Simulation summary

NaCl-type InP (-0.75% strain applied along the [111] axis) was studied in HSE, where its calculated VBM–CBM gap equals 0.00 eV. When unstrained InP (sphalerite, F-43m) is measured, the band gap is 1.3 eV.